- BiSb3Te6 [R-3m], temperature: 300: r2SCAN+rVV10 max. principal κL (300 K, BTE, r2SCAN) 1.63 W/m-K, isotopically pure average lattice thermal conductivity at room temperature (r2SCAN, BTE) 1.29 W/m-K, four-phonon scattering rate of heat-carrying phonons normalized to their total rate at room temperature (Boltzmann equation, r2SCAN functional) 7.1 %, κ-weighted median phonon MFP (r2SCAN, BTE, 300 K) 30.6 nm, r2SCAN phonon thermal conductivity in the a direction at room temperature from Boltzmann transport theory 1.63 W/m-K, κ_lat,b (300 K, BTE, r2SCAN) 1.63 W/m-K; vs expt.: thermal conductivity = 1.4 W/(m K) (single crystal, 3.5e+19 carriers per cm³, in the basal plane, 300 K, p-type)
- Os3Al2Ge3(113) surface [P-4n2]: DFT-r2SCAN (remark: may be polar) E_surf 2.12 J m-2